Simulation summary

anti-ThCr2Si2-type BiGd2O2, [001] axis strained uniaxially by +1% by DFT-LDA -> density of states within about 0.2 eV of the Fermi energy 0.149 states/eV per atom, spin polarization near E_F -16.19 %, largest atomic spin magnetic moment 6.856 μB
OSn2 (P-3m1) by DFT-LDA -> volume per atom 18 Å³ per atom
FSe2 (C2/m) by r2SCAN+D3(BJ) -> volume per atom 19 Å³ per atom
INaO6Pt (P312) by MACE-MPA-0 (machine-learned potential) -> lowest optical phonon frequency at Γ (imaginary shown as negative) 131.1 cm-1
KNbTe2 (P6_3/mmc) by GGA-PBEsol (remark: doubtful) -> average high-frequency dielectric constant 13.04, orientation-averaged phonon thermal conductivity at room temperature 5.299 W m-1 K-1, 300 K lattice thermal conductivity (LTC) transverse to the c axis 6.389 W m-1 K-1, c-axis component of the lattice thermal conductivity tensor at room temperature 3.119 W m-1 K-1, orientation-averaged phonon thermal conductivity at room temperature for isotopically pure material 5.432 W m-1 K-1, polarization-averaged long-wavelength refractive index 3.612
KAu2 (Imma) by r²SCAN -> ρ 9.491 g/cc, average distance from each atom to its closest neighbor 2.943 Å, cell parameter a 4.754 Å, lattice constant b 8.054 Å, cell length c 7.916 Å, ⟨d_NN⟩ (Au site, 4-fold coordination) 2.815 Å
AgAuBInS4 (I-4) by GGA-PBEsol -> E_f -0.3 eV/atom
cubic perovskite rubidium magnesium trichloride, (110) in-plane biaxial strain of +1% by PET-OMAD-S+D3(BJ) (machine-learned potential) -> strain energy E_s 1.106 meV atom⁻¹, direction-averaged in-plane stress σ_ip (positive for tension) 0.734 GPa
RhCuAg4 (Pmmm) by optB86b-vdW -> magnetic moment per atom 0.1 μ_B/atom
Cd2SiTe4 (I-42m) by GAM -> static dielectric constant κ 12
GeSi3Ti4Y4 (I4mm) by MACE-MPA-0 (machine-learned potential) -> speed of sound (shear waves, polycrystal) 3.356 km s⁻¹, Debye characteristic temperature from elastic data 405.1 K
CaMgSe2 (R-3m) by GGA-PBEsol -> lowest optical phonon frequency at Γ (imaginary shown as negative) 116.4 cm-1, average high-frequency dielectric constant 6.271, orientation-averaged phonon thermal conductivity at room temperature 6.546 W m-1 K-1, 300 K lattice thermal conductivity (LTC) transverse to the c axis 6.171 W m-1 K-1, c-axis component of the lattice thermal conductivity tensor at room temperature 7.298 W m-1 K-1, orientation-averaged phonon thermal conductivity at room temperature for isotopically pure material 6.827 W m-1 K-1
3R β-CuCNS (R3m) by GGA-PBEsol -> c33 235.0 GPa, c44 9.16 GPa, Hill-averaged Poisson ratio 0.360, v_L (polycrystal) 5.123 km s⁻¹, speed of sound (shear waves, polycrystal) 2.396 km s⁻¹, Debye characteristic temperature from elastic data 314.5 K
ZrTiAgIn (P4mm) by HSE -> calculated energy band gap 0.0 eV
Cl6Cs2RbRh (Fm-3m) by r²SCAN -> E_f -1.8 eV/atom
CuKNa4O2Se (P4/mmm) by MACE-MPA-0+D3(BJ) (machine-learned potential) -> c44 5.98 GPa, Hill-averaged Poisson ratio 0.294, v_L (polycrystal) 4.226 km s⁻¹, speed of sound (shear waves, polycrystal) 2.283 km s⁻¹, Debye characteristic temperature from elastic data 276.0 K